VPt2Se6 in C2/m, -4.5% biaxial strain in the (001) plane, other dimensions held
functional: PBE+D3(BJ)
⟨d<sub>NN</sub>⟩: 2.479 Å
shortest Pt nearest-neighbour distance: 2.485 Å
maximum first-shell bond length around platinum: 2.511 Å

ordered In<sub>0.4</sub>Ga<sub>0.6</sub>P<sub>0.6</sub>As<sub>0.4</sub> in Cm, No. 8
functional: PBE
formation energy from the elements: -0.31 eV/atom

aluminum antimonide (AlSb) in R-3m, No. 166
functional: PBEsol
remark: doubtful: the k-mesh, or the interpolation on it, may be too coarse
length of lattice vector a: 3.223 Å
cell length c: 14.90 Å
density: 5.529 g/cm³
⟨d<sub>NN</sub>⟩: 3.103 Å
experiment: AlSb (F-43m): density = 4.26 g/cm³ (300 K)

MoReS<sub>4</sub>, atomically thin sheet
functional: PBEsol
workfunction: 4.50 eV

ordered Sc<sub>0.5</sub>Ga<sub>0.5</sub>N in P3m1, No. 156
functional: GW (G₀W₀@PBE)
calculated electronic band gap: 3.08 eV

15R-zinc sulphide in R3m, No. 160
functional: PBEsol
calculated electronic band gap: 2.12 eV
experiment: ZnS (phase not stated): band gap = 3.7 eV (0 K)

LaYSc<sub>2</sub>O<sub>6</sub> in P4/mmm, No. 123
functional: MACE-MPA-0 (machine-learned potential)
lowest Γ-point phonon frequency excluding acoustic modes (imaginary reported as negative): -198.3 1/cm

YLuO<sub>3</sub> in P6<sub>3</sub>/mmc, No. 194
functional: HSE06
calculated direct band gap: 4.846 eV

Ba<sub>2</sub>Mg<sub>2</sub>NiF<sub>10</sub> in C2/m, No. 12
functional: r²SCAN
calculated E<sub>CBM</sub> − E<sub>VBM</sub> over the mesh k-points only (may exceed the true E<sub>g</sub>, taken as 0 if below 0.1 eV): 3.39 eV

MgZnSn4O10 in Amm2
functional: r²SCAN
remark: without LO-TO splitting
highest-frequency Γ mode without LO–TO splitting: 753 1/cm

ZrGe<sub>3</sub>O<sub>8</sub> in C222, No. 21, biaxially strained by -3% in the (100) plane, cell otherwise fixed
functional: PBEsol
⟨d<sub>NN</sub>⟩: 1.874 Å
shortest Zr nearest-neighbour distance: 2.004 Å
maximum first-shell bond length around zirconium: 2.067 Å

TaWMo<sub>2</sub>Se<sub>8</sub> in P3m1, No. 156
functional: vdW-DF2
remark: doubtful: it includes the strain energy of another functional's geometry
formation energy from the elements: -0.44 eV/atom